Simulation summary

At the r²SCAN+rVV10 level, a La$_{2}$Si$_{2}$O$_{7}$(001) (P2$_{1}$/c)/CrCl$_{3}$(0001) (R$\bar{3}$) stack shows a separation work of 0.246 J/m², a shortest film–substrate distance of 3.03 angstrom and an interface dipole of 0.231 eV.
According to r²SCAN+rVV10, a Ta(110) (Im$\bar{3}$m)/Ba$_{3}$TiS$_{5}$(001) (I4/mcm) stack (remark: this method failed a lab check: work of separation) has a separation work of 1.45 J/m².